Simulation summary

At the DFT (PBEsol) level, AuNaS2 in No. 12 shows a Voigt–Reuss–Hill shear modulus of 13.37 GPa, a VRH Young's modulus of 35.68 GPa, a Poisson's ratio from the Hill-averaged bulk and shear moduli of 0.334, a polycrystalline longitudinal sound velocity of 3.207 km s⁻¹ and a transverse sound velocity vt of the polycrystalline aggregate of 1.600 km s⁻¹. At the MACE-MPA-0 (machine-learned potential) level, AlTiY in No. 129 shows a Voigt–Reuss–Hill shear modulus of 24.22 GPa, a VRH Young's modulus of 64.53 GPa, an elastic stiffness c11 of 76.87 GPa, an elastic stiffness c12 of 66.97 GPa, an elastic stiffness c13 of 47.89 GPa and an elastic stiffness c33 of 97.49 GPa. According to PET-OMAD-S (machine-learned potential), Ge2Si2WZr in No. 99 has a Voigt–Reuss–Hill shear modulus of 100.3 GPa, a VRH Young's modulus of 246.9 GPa, an elastic stiffness c11 of 237.9 GPa, an elastic stiffness c12 of 119.2 GPa, an elastic stiffness c13 of 91.37 GPa and an elastic stiffness c33 of 295.1 GPa. At the SevenNet-0 (machine-learned potential) level, Bi2LaNaO6 in No. 146 shows a Voigt–Reuss–Hill shear modulus of 33.04 GPa, a VRH Young's modulus of 86.31 GPa, an elastic stiffness c11 of 140.1 GPa, an elastic stiffness c12 of 70.51 GPa, an elastic stiffness c13 of 51.84 GPa and an elastic stiffness c33 of 78.92 GPa. According to SevenNet-0+D3(BJ) (machine-learned potential), half-Heusler ZrPdGe in F-43m has a Voigt–Reuss–Hill shear modulus of 18.01 GPa, a VRH Young's modulus of 51.81 GPa, an elastic stiffness c11 of 158.5 GPa, an elastic stiffness c12 of 132.5 GPa, an elastic stiffness c44 of 22.44 GPa and a Poisson's ratio from the Hill-averaged bulk and shear moduli of 0.439. At the PET-MAD-S 1.6 (machine-learned potential) level, AgAuF8Na2 in No. 69 shows a Voigt–Reuss–Hill shear modulus of 21.45 GPa, a VRH Young's modulus of 54.81 GPa, a highest phonon frequency at q = 0 for the cell used in the calculation of 567.1 cm^-1, a Poisson's ratio from the Hill-averaged bulk and shear moduli of 0.278, a polycrystalline longitudinal sound velocity of 3.675 km s⁻¹ and a transverse sound velocity vt of the polycrystalline aggregate of 2.039 km s⁻¹. According to DFT (PBEsol), Hg2Se4TeZn3 in No. 160 has a Voigt–Reuss–Hill shear modulus of 19.77 GPa, a VRH Young's modulus of 52.96 GPa, an elastic stiffness c11 of 83.67 GPa, an elastic stiffness c12 of 39.77 GPa, an elastic stiffness c13 of 37.59 GPa and an elastic stiffness c33 of 98.42 GPa. At the DFT (PBEsol) level, Hg4SSe2Te in No. 25 shows a Voigt–Reuss–Hill shear modulus of 13.42 GPa, a VRH Young's modulus of 36.99 GPa, a Poisson's ratio from the Hill-averaged bulk and shear moduli of 0.378, a polycrystalline longitudinal sound velocity of 2.936 km s⁻¹, a transverse sound velocity vt of the polycrystalline aggregate of 1.300 km s⁻¹ and a θD from elastic constants of 141.7 K. At the MACE-MPA-0 (machine-learned potential) level, Mo2PtTi in No. 131 shows a Voigt–Reuss–Hill shear modulus of 73.44 GPa, a VRH Young's modulus of 200.2 GPa, an elastic stiffness c11 of 413.8 GPa, an elastic stiffness c12 of 163.1 GPa, an elastic stiffness c13 of 174.7 GPa and an elastic stiffness c33 of 346.2 GPa. At the DFT (PBEsol) level, Ba2CaBi2 in P-3m1 shows a Voigt–Reuss–Hill shear modulus of 9.22 GPa, a VRH Young's modulus of 24.83 GPa, an elastic stiffness c11 of 40.12 GPa, an elastic stiffness c12 of 25.34 GPa, an elastic stiffness c13 of 16.69 GPa and an elastic stiffness c33 of 44.31 GPa. According to DFT (PBEsol), IKO6Pt in No. 149 has a Voigt–Reuss–Hill shear modulus of 26.98 GPa, a VRH Young's modulus of 69.87 GPa, an elastic stiffness c11 of 172.8 GPa, an elastic stiffness c12 of 87.58 GPa and an elastic stiffness c13 of 20.50 GPa. According to PET-OMat-S (machine-learned potential), HgIn4As4Se in R3m has a Voigt–Reuss–Hill shear modulus of 23.25 GPa, a VRH Young's modulus of 59.86 GPa, an elastic stiffness c11 of 81.98 GPa, an elastic stiffness c12 of 30.11 GPa, an elastic stiffness c13 of 26.98 GPa and an elastic stiffness c33 of 90.80 GPa.